Simulation summary

Si(001)/TaPd2 interface by r²SCAN → interfacial energy 0.06 J/m^2
Ru(11-20)/monolayer ZrSe3 contact by r2SCAN+rVV10 (remark: the sheet didn't stay whole) → unrelaxed work of adhesion 3.174 J/m^2, interface distance d 1.781 Å, contact work function 4.432 eV, change in vacuum level upon adsorption of the 2D material 0.682 eV
orthorhombic Ba2ZnBi2(010) on top of cubic TbN(100) by r2SCAN+rVV10 → separation work 0.62 J/m^2, minimum atom–atom distance between film and substrate 3.06 Å, interfacial dipole -0.09 eV
junction between PbHfO3 and SrZr0.75Ti0.25O3, coherently strained to (001)-oriented PbHfO3 by a dielectric-dependent hybrid+SOC → Ev(PbHfO3) - Ev(SrZr0.75Ti0.25O3) 0.982 eV, calculated band gap Eg of PbHfO3 3.484 eV, calculated band gap Eg of SrZr0.75Ti0.25O3 4.640 eV
hexagonal MoC(11-20)/rhombohedral AlF3(10-11) contact by r2SCAN+rVV10 with HSE06 band edges (remark: this method failed a lab check: a barrier's change between two metals on one substrate) → n-SBH 3.31 eV, p-SBH 7.44 eV
orthorhombic Sb2Se3(100)/cubic IrP3(110) heterojunction by r2SCAN+rVV10 with HSE06 band edges → Ev(Sb2Se3) - Ev(IrP3) -1.01 eV, Ec(Sb2Se3) - Ec(IrP3) -0.37 eV
cubic FeCo(110)/monoclinic As2Te3(001) contact by r2SCAN+rVV10 with HSE06 band edges (remark: this method failed a lab check: a barrier's change between two metals on one substrate) → n-SBH 0.01 eV, p-SBH 0.66 eV
cubic Cu3Au(111) on top of rhombohedral CaCO3(0001) by r2SCAN+rVV10 (remark: this method failed a lab check: work of separation) → separation work 0.59 J/m^2
amorphous Ga0.9Ti0.1O1.13N0.28 deposited on Ge by r2SCAN with hybrid band edges (remark: a learned potential made the glass; this method failed its lab check) → conduction band offset (Ga0.9Ti0.1O1.13N0.28 relative to Ge) 0.515 eV, valence band offset (barrier for holes) 2.828 eV
tetragonal Ti5Si4(001) on top of cubic RbH(100) by r2SCAN+rVV10 (remark: this method failed a lab check: work of separation) → separation work 0.91 J/m^2
cubic HfRu(110)/cubic AlSb(110) contact by r2SCAN+rVV10 with HSE06 band edges (remark: this method failed a lab check: a barrier's change between two metals on one substrate) → n-SBH 0.89 eV, p-SBH 0.67 eV
Im-3m Mo(100) on C2/m Al2O3(100) by r2SCAN+rVV10 (remark: this method failed a lab check: work of separation) → separation work 1.23 J/m^2
4H-SiC(0001)/IrGe interface by r²SCAN → interfacial energy 1.23 J/m^2
junction between PbSnO3 and LaInO3, coherently strained to (001)-oriented PbSnO3 by a dielectric-dependent hybrid+SOC → Ev(PbSnO3) - Ev(LaInO3) 0.495 eV, calculated band gap Eg of PbSnO3 3.003 eV, calculated band gap Eg of LaInO3 4.862 eV
cubic CdS(100) on top of orthorhombic OsP2(101) by r2SCAN+rVV10 → separation work 1.67 J/m^2, minimum atom–atom distance between film and substrate 2.12 Å, interfacial dipole 1.22 eV
TiS2 homobilayer by r2SCAN+rVV10 (remark: this method failed a lab check: work of separation) → interfacial work of separation 0.323 J/m^2
Ag(001)/bismite-type Bi2O3(010) by r2SCAN+rVV10 (remark: this method failed a lab check: a work of adhesion's change between two substrates) → ideal work of separation (W_sep) 0.65 J/m^2, metal–substrate work of adhesion Wa (not exceeding 2σ_metal) 0.65 J/m^2, equilibrium wetting angle θeq 120 deg
Pa-3 CoS2(100) on I4/mmm Sr2ZnN2(001) by r2SCAN+rVV10 → minimum atom–atom distance between film and substrate 3.09 Å, interfacial dipole 2.81 eV
CdSe(000-1)/PtGe2 interface by r²SCAN → interfacial energy 0.92 J/m^2
hexagonal TaB2(0001) on top of hexagonal Os(0001) by r2SCAN+rVV10 → separation work 6.28 J/m^2, minimum atom–atom distance between film and substrate 2.56 Å, Φ(TaB2) − Φ(Os) -0.56 eV
tetragonal AgInTe2(110)/tetragonal CdZnTe2(112) [zincblende (110)] heterojunction, coincidence cell 2 by r2SCAN+rVV10 with HSE06 band edges (remark: not checked against measurements) → Ev(AgInTe2) - Ev(CdZnTe2) 0.19 eV, Ec(AgInTe2) - Ec(CdZnTe2) -0.54 eV
amorphous Si0.8Al0.2O0.76N0.76 on 4H-SiC by r2SCAN with hybrid band edges (remark: a learned potential made the glass; this method failed a lab check: barrier for electrons) → conduction band offset (Si0.8Al0.2O0.76N0.76 relative to 4H-SiC) 1.937 eV
P-3m1 PtSe2(0001) on I41/a BaWO4(101) by r2SCAN+rVV10 → minimum atom–atom distance between film and substrate 3.09 Å, interfacial dipole 0.47 eV
tetragonal CuAl2(110) on top of trigonal SiO2(01-11) by r2SCAN+rVV10 (remark: this method failed a lab check: work of separation) → separation work 1.13 J/m^2